Calculated properties

crystal  system  method  remark  (+3/+2) charge transition level above the a-In3GaZn2O8 VBM [eV]
O vacancy with added NH near the interface of amorphous Al2O3 on amorphous In3GaZn2O8  0.4 Å into the amorphous In3GaZn2O8 from interface 1  HISS  one site in one model; a metastable level in HSE06; the glass itself may hold the carrier; includes a wider rearrangement of the stack; the same calculation in HSE06 missed its lab check  2.56